Calculated properties

- H3PO4-induced splitting of Y(OH)2(H2O)-OY(OH)2(H2O) (Y2O3 model cluster) at its Y–O bond under aqueous conditions, 3 further explicit waters, etchant at 1 mol/L, a path on which the metal first binds the new group: ωB97M-V/C-PCM//B3LYP-D4 (remark: this method missed its lab check; in ωB97M-V/SMD it lies below a neighboring minimum, so is no barrier from that side; includes the metal's uptake of water; the metal may hold too few waters; forms with a further bridge, which can be much lower, were left out) ΔG‡ of TS2 (Y–O bond making with H transfer, 25 °C) measured from the separated reactants -175.8 kJ/mol, G(TS3, Y-O breaking) − ΣG(isolated reactants) at 25 °C -173.2 kJ/mol
- product complex of the gas-phase protolysis Cu(iPr-amd) + H2O2 → Cu(OOH) + HiPr-amd, singlet; HiPr-amd: N,N'-diisopropylacetamidine, iPr-amd: N,N'-diisopropylacetamidinate: ωB97X-D3(BJ) S_rel (298 K, 1 bar, separated reactants as zero) -159.5 J/(mol K), Hirshfeld charge of the first reactant fragment 0.35 e
- monoclinic zirconia in P21/c, no. 14, oxygen-site nitrogen next to oxygen-site nitrogen, charge +2, spin 1, on the O site with 3 Zr at a mean 2.09 Å and the O site with 3 Zr at a mean 2.09 Å, about C1 symmetry, nucleus: Zr with 5 O at 2.03 to 2.17 Å and 2 N at 2.23 to 2.38 Å, 2.23 Å from the atom with the most spin: r2SCAN on HSE06 geometries (remark: the ground state is unsure; the isotropic part is numerically unsure by about 3 MHz; the isotropic part lacks core polarization; in a test radical the isotropic part was over 25% off the all-electron value) isotropic hyperfine parameter a for zirconium-91 12.0 MHz
- amorphous ternary oxide containing indium and zinc in a mole ratio of 5 to 1, In atom (bonded to 6 O at 2.12 to 2.27 Å), defect-free, quenched sample 3: LAK on r2SCAN geometries (remark: such values missed their lab check, which had only other elements; a learned potential made the glass) C_Q(¹¹⁵In) 197 MHz
- α-cristobalite SiO2(101) with a single-silanol density of 4.9 nm⁻², plus 1.2 HCl/nm², recoil ejection of H2O from the surface, kick along the outward normal to the group H2O as a whole, which has 1 O-Si bond to the surface and whose O lies 1.40 Å below the highest atom, 1.63 nm² cell at 0 K, one trajectory after a recoil of 7.274 eV: r2SCAN molecular dynamics (remark: may be off, as the trajectory didn't conserve energy well) out-of-plane translational kinetic energy of the H2O group at time 6.38 fs 5.07 eV, out-of-plane translational kinetic energy of the H2O group at time 13.99 fs 2.86 eV, out-of-plane translational kinetic energy of the H2O group at time 24.44 fs 1.53 eV, out-of-plane translational kinetic energy of the H2O group at time 39.95 fs 0.87 eV, out-of-plane translational kinetic energy of the H2O group at time 56.24 fs 0.65 eV, out-of-plane translational kinetic energy of the H2O group at time 76.67 fs 0.52 eV
- TiAl3 in I4/mmm, cleavage on the (101) plane, D022 structure, with a stepped cut in a cell of 5.06 × 7.40 Å at 73°: r2SCAN+rVV10 on r2SCAN geometries (remark: not checked against measurements; r2SCAN probably overstates the clean faces' magnetism) Griffith work of fracture after relaxation (both fracture surfaces together, lowest-energy structure identified by r2SCAN) 4.11 J/m2
- Al-doped, O-deficient tetragonal ZrO2 (P42/nmc) with Al on 12.5% of cation sites and compensating vacancies on 3.12% of O sites, clamped to the polar phase's (001) plane at +2% biaxial strain, in its own lowest orientation, one quasi-random Zr28Al4O62 cell: r2SCAN+rVV10 (remark: this method missed its lab check; the tetragonal cell is distorted, and is tetragonal only on average) orientationally averaged static dielectric constant, clamped cell 27.6, static ε^S33 in the film frame, with the fourfold axis in the film plane 31.6, minimum principal static dielectric constant (clamped, constant strain) 18.8, middle eigenvalue of the static dielectric tensor at fixed strain 31.1, highest principal static relative permittivity at constant strain 33.0
- TaC in Fm-3m, Fe on C's site, rich limits set by the pure elements or spontaneous vacancies, ignoring other compounds: optB86b-vdW on r2SCAN geometries (remark: not checked against measurements) dissolution energy of Fe from bulk Fe (Ta-rich) 3.09 eV, dissolution energy of Fe from bulk Fe (C-rich) 3.69 eV
- Ni2AuSn4 in R-3m: DFT-r2SCAN (remark: not checked against measurements) ρ₀λ product along a (constant mean free path approximation) 10.5 ×10⁻¹⁶ Ω m², c-axis ρ₀λ figure of merit in the constant-mean-free-path approximation 24.1 ×10⁻¹⁶ Ω m², direction-averaged ρ₀λ product (constant mean free path approximation) 13.0 ×10⁻¹⁶ Ω m²
- clean Ir(111) surface, band of the C-H stretch of CH bonded to two C and Ru (5 modes per cell) at the reacting site after the step RuCp2 → Ru(C5H5)* + C5H5*, 1.0 nm² cell: rev-vdW-DF2 (remark: the product may have lower forms) average bond length for the stretching mode 1.089 Å
- a Si vacancy near the interface of SiO2 on Si0.75Ge0.25(110) strained to Si, 8.7 Å into the Si0.75Ge0.25 from interface 1, at a site bonded to 3 Ge + 1 Si: HISS (remark: one site in one model; shallow levels aren't counted) q(EF = E_VBM), Si0.75Ge0.25 1 e, equilibrium charge state with EF at the conduction band edge of Si0.75Ge0.25 -1 e
- interstitial Nb inside the layer in free-standing monolayer 2H-MoS2: rev-vdW-DF2 (remark: the same atoms are lower as another defect; such values missed their lab check) (0/-) thermodynamic transition level above the valence band edge 1.11 eV, (0/-) thermodynamic transition level below the conduction band edge 0.62 eV, defect level ε(0/-1) with respect to the vacuum level -5.05 eV
- gaseous Ir(NO), name: nitrosyliridium: G0W0@ωB97X-D3(BJ)//ωB97X-D3(BJ) (remark: not checked against measurements) IE of occupied level 7, numbered from the top with degenerate levels merged 36.9 eV
- vapor-phase conversion of MoO2I2 and TiCl4 into MoO2ClI and TiCl3I by exchange of ligands: ωB97X-D3(BJ) bond length r(Mo–I) (reactant 1, reacting bond) 2.57 Å, Mayer's bond order for the reacting molybdenum-iodine bond in the first-listed reactant 1.12, Hirshfeld charge of Mo in the first reactant 0.75 e, d(Ti–Cl) of the reacting bond in the second reactant 2.16 Å, Mayer's bond order for the reacting titanium-chlorine bond in the second-listed reactant 1.20, net atomic charge of Ti in the second reactant from Hirshfeld analysis 0.42 e
- Si–N bond cleavage in the silicon nitride cluster model Si(NH2)F2-N(SiH3)2 by HF with HCl in aqueous solution, 3 further explicit waters, etchant at 1 mol/L, its parts already together, associative path: ωB97M-V/C-PCM//B3LYP-D4 (remark: this method missed its lab check) relative Gibbs energy of the pre-reactive complex (25 °C, separated reactants as zero) 9.1 kJ/mol, G_rel of the 1st intermediate (adduct, T = 25 °C, referenced to separated reactants) -33.3 kJ/mol, ΔG‡ of TS2 (Si–O bond making with H transfer, 25 °C) measured from the separated reactants -27.5 kJ/mol, ΔG(separated reactants → adduct Int2) at 25 °C -36.2 kJ/mol, ΔG(INT3, adduct) vs. separated reactants at 25 °C -89.6 kJ/mol, ΔG‡ of TS4 (H transfer) measured from the separated reactants at 25 °C -67.7 kJ/mol
- amorphous In-Ga-Zn-O (In:Ga:Zn = 2:3:1), Ga atom (bonded to 4 O; 3.08 Å from the defect) at an O vacancy holding two H (charge 0; as two H on metals; the missing O was bonded to 2 In and 2 Ga; nearest metals Ga at 2.2 Å, In at 2.3 Å, In at 2.4 Å, Ga at 2.5 Å and In at 3.4 Å): DFT-r2SCAN (remark: not checked against measurements; a learned potential made the glass; with the core hole its sign may differ) initial-state Ga 1s core-level shift (CLS) from the mean Ga binding energy in the defect-free film 0.26 eV, initial-state Ga 1s core-level binding energy shift relative to the same atom in the defect-free structure 0.01 eV